DFT results

Mo5V (space group Cmmm, #65) by WC => DOS within ~0.2 eV of EF 0.549 states/eV per atom
Ni3VZr2 (space group R-3m, #166) by r2SCAN+rVV10 => DOS within ~0.2 eV of EF 1.218 states/eV per atom
In3Ru7 (space group C2/m, #12) by PET-OMAD-S (machine-learned potential) => lowest zone-center optical phonon frequency (negative if imaginary) -83.93 1/cm
FeGe2Sc2Zn4 (space group I4/mmm, #139) by DFT (r2SCAN) => volume 16.9 Å³ per atom
CoLaZn6 (space group P4/mmm, #123) by DFT (PBEsol) (remark: not the ground state) => B0 85 GPa
GeIn2 (space group Fm-3m, #225) by DFT (r2SCAN) => formation energy per atom 0.12 eV/atom
AgF6HoRb2 (space group P4/mcc, #124) by SevenNet-0 (machine-learned potential) => formation energy per atom -2.94 eV/atom
Ba2NiPtS6 (space group Fm-3m, #225) by WC => DOS within ~0.2 eV of EF 1.154 states/eV per atom